DFT results

PBE0-D3(BJ)//ωB97X-D3(BJ) predicts that the ligand redistribution WBr5(g) + SiH2Cl2(g) → WBr4Cl(g) + SiH2BrCl(g) (remark: not checked against measurements; strong spin-orbit coupling is left out) has an activation enthalpy at 298 K (from separated reactants, doublet path) of 53.4 kJ/mol.
r2SCAN ΔSCF gives an O atom (bonded to 1 Mg at 2.09 Å, 2 Zr at 2.12 to 2.22 Å and 1 Hf at 2.12 Å; bonded to the added Mg; 3.8 Å into the orthorhombic Hf0.5Zr0.5O2 from the electrode's outer plane that the polarization points towards) at Mg on Hf's site (3.0 Å into the orthorhombic Hf0.5Zr0.5O2 from the electrode's outer plane that the polarization points towards) in a stack of orthorhombic Hf0.5Zr0.5O2 sandwiched between two TiN(111) electrodes with 5.6 extra O/nm² (remark: atoms' shifts narrowly missed their lab check; one small model of the interface; the oxide has a head-to-head domain wall; the oxide's binding energies are probably too high) a core-level O 1s binding energy (from the Fermi level, calibrated to one measured line) of 531.70 eV.